Al1 C2 Mn3 (P6_3/mmc) was studied in r²SCAN, where its E_form equals -0.10 eV/atom.
Ti2TcO6 (P21/c) was studied in r2SCAN+U, where its max. AM spin splitting equals 0.23 eV, its mean altermagnetic spin-splitting energy ⟨ΔE⟩ equals 0.062 eV and its energy of the lowest non-altermagnetic order relative to the lowest altermagnetic order equals 0.0 meV per magnetic atom.
Al2 La1 V1 (R-3m) was studied in r²SCAN, where its mass density equals 4.81 g/cm^3, its decomposition energy ΔE_d (compound minus competing phases) equals 77 meV per atom, its energy of cohesion equals 4.31 eV/atom and its DOS at the Fermi level equals 0.58 per eV per atom.
Cl1 F4 K1 Rb2 Se1 Zr1 (P4mm) was studied in diffusion Monte Carlo on cohesion (with LDA's fixed nodes), where its atomisation energy per atom calculated with diffusion QMC equals 4.55 eV/atom.
Within r²SCAN, N4 Si1 Zr2 (P2_1/m) is found to have an E_form of -1.46 eV/atom.
Within r²SCAN, O5 V2 (C2/c) is found to have a bulk modulus K of 27 GPa. When O5 V2 (Pmmn) is measured, the bulk modulus is 50 GPa.
MgAuInSe2 (P-3m1) was studied in r2SCAN+rVV10, where its V/N equals 23.6 Å^3/atom.
Mn1 Mo2 W2 (P4/nmm) was studied in r²SCAN, where its max. atomic moment equals 2.99 μ_B, its saturation magnetization equals 0.00 T, its Fermi-level spin polarization magnitude equals 0.00 % and its energy change from FM to the most stable non-FM ordering equals -58 meV per magnetic atom.
Within r²SCAN, SnGeP4 (Pbam) is found to have a mass density of 3.58 g/cm^3, a decomposition energy ΔE_d (compound minus competing phases) of 79 meV per atom and an energy of cohesion of 3.40 eV/atom.
Bi2 Ir1 O7 (P-1) was studied in r2SCAN+rVV10, where its mass density equals 9.05 g/cm^3, its decomposition energy ΔE_d (compound minus competing phases) equals 52 meV per atom, its energy of cohesion equals 4.23 eV/atom and its DOS at the Fermi level equals 0.16 per eV per atom.
Within r²SCAN, Al4 C2 Si1 (P3) is found to have a theoretical electronic band gap of 0.00 eV.
Al1 Ga1 In1 Mn1 O6 (Pna2_1) was studied in r²SCAN, where its max. atomic moment equals 3.09 μ_B, its saturation magnetization equals 0.00 T and its energy change from FM to the most stable non-FM ordering equals -11 meV per magnetic atom.